Calculated properties

* MgPbF6 (R-3), (11-20) surface, 10.6 Å film: HSE12 conduction band minimum below the vacuum level 6.0 eV
* Al2Si2P3Br3 (P31m), sheet, 2 layers: mTASK (remark: doubtful) conduction band minimum below the vacuum level 3.1 eV
* Ge2Bi2Se5 (Cm), (010) surface, 5.7 Å film: TM conduction band minimum below the vacuum level 3.4 eV
* rhombohedral cesium beryllium phosphide (Cs₄BeP₂) (R3̄m), (112̄0) slab, d_slab = 12.0 Å: r2SCAN+SOC conduction band minimum below the vacuum level 1.2 eV